{"formula": "one Ca atom on free-standing monolayer InSe with one Se vacancy in the upper face", "case": "where it lands from above", "xc": "r²SCAN+rVV10", "remark": "this method missed its lab check", "z − z_mid, with z_mid the mid-plane of the sheet [angstrom]": 3.84}
{"formula": "single Ga atom on free-standing monolayer 1H-TaS2 with one S of the top layer substituted by O", "case": "as adsorbed, incident from above", "xc": "rev-vdW-DF2", "remark": "the same calculation in r2SCAN+rVV10 missed its lab check", "z − z_mid, with z_mid the mid-plane of the sheet [angstrom]": 3.11}
{"formula": "one tin atom on an unsupported 1H-phase MoTe2 monolayer with one tellurium vacancy on the upper side", "case": "as adsorbed, incident from above", "xc": "r²SCAN+rVV10", "remark": "this method missed its lab check", "z − z_mid, with z_mid the mid-plane of the sheet [angstrom]": 2.24}
{"formula": "single V atom on freestanding GaSe monolayer with one Se vacancy in the top Se layer", "case": "relaxed adsorption configuration, approached from below", "xc": "r²SCAN+rVV10", "remark": "this method missed its lab check", "z − z_mid, with z_mid the mid-plane of the sheet [angstrom]": -3.82}